First-principles data

A neutral Cu interstitial in hexagonal La2O3 (P-3m1) (under +2% of biaxial strain in the (0001) plane, 30-atom cell) was studied in GGA-PBE (remark: doubtful: the moment doesn't fit the electron count, so bands are partly filled on this k-mesh), where its net spin magnetisation per cell equals 0.777 μ_B and its maximum local spin moment equals 0.142 μ_B.